First-principles data

Q: What does r2SCAN+U give for Li2MoF6 (lithium hexafluoromolybdate(IV)) in P21/c?
A: The density ρ is 3.73 g cm⁻³.

Q: What does r2SCAN+rVV10 give for K2Na2P2Sr in R-3m?
A: The formation energy from the elements is -0.61 eV/atom.